Calculated properties

Q: What does r²SCAN+rVV10 give for a hexagonal Ti2AlC(0001)/tetragonal FeGa3(111) stack?
A: The shortest distance across the interface is 2.45 Å and the potential step due to the interface dipole is 0.53 eV.

Task: estimate the r²SCAN+rVV10 result for a hexagonal Nb4AlC3(0001)/tetragonal InGaP2(112) [zincblende (110)] stack.
Answer: shortest distance across the interface 2.52 Å and potential step due to the interface dipole 0.13 eV

Q: What does r²SCAN+rVV10 give for a hexagonal Nb3Te4(10-10)/orthorhombic CaTiO3(100) stack?
A: The shortest distance across the interface is 1.91 Å and the potential step due to the interface dipole is -0.18 eV.

Q: What does r²SCAN+rVV10 give for a cubic Pd(111)/tetragonal GeO2(100) stack?
A: The shortest distance across the interface is 2.17 Å and the potential step due to the interface dipole is -0.83 eV.

Q: What does r²SCAN+rVV10 give for a cubic Co(110)/cubic Th3P4(110) stack?
A: The shortest distance across the interface is 2.22 Å and the potential step due to the interface dipole is 0.32 eV.

Task: estimate the r²SCAN+rVV10 result for a hexagonal NbB2(10-11)/tetragonal CuPN2(100) stack.
Answer: shortest distance across the interface 1.53 Å and potential step due to the interface dipole -0.60 eV

Q: What does r²SCAN+rVV10 give for a cubic Cu3VS4(110)/trigonal SiO2(10-10) stack?
A: The shortest distance across the interface is 1.81 Å.

Task: estimate the r²SCAN+rVV10 result for a cubic ScPt(111)/trigonal ThCu2P2(0001) stack.
Answer: shortest distance across the interface 2.48 Å and potential step due to the interface dipole -0.11 eV

Q: What does r²SCAN+rVV10 give for a cubic HfRu(110)/hexagonal WSe2(0001) stack?
A: The shortest distance across the interface is 2.60 Å and the potential step due to the interface dipole is 0.17 eV.

Q: What does r²SCAN+rVV10 give for a hexagonal Hf(0001)/rhombohedral Ba2NF(10-14) stack?
A: The shortest distance across the interface is 2.00 Å and the potential step due to the interface dipole is 3.53 eV.

Q: What does r²SCAN+rVV10 give for a tetragonal Nb5Si3(110)/rhombohedral GeTe(11-20) stack?
A: The shortest distance across the interface is 2.43 Å and the potential step due to the interface dipole is -0.47 eV.

Task: estimate the r²SCAN+rVV10 result for a cubic TmMg(100)/cubic SiGe(110) stack.
Answer: shortest distance across the interface 2.73 Å and potential step due to the interface dipole -1.56 eV